{"formula": "ordered Sr0.5Ca1.5GeO4", "sg": "Amm2, no. 38", "xc": "r²SCAN", "formation energy referenced to the I4/mmm phases of Ca2GeO4 and Sr2GeO4 [meV per atom]": 9.898}